Simulation summary

Ba2ZnO3 (C2/c); HSE06; computed bandgap 4.48 eV
La4N3F (Pm-3m); r²SCAN; computed bandgap 0.00 eV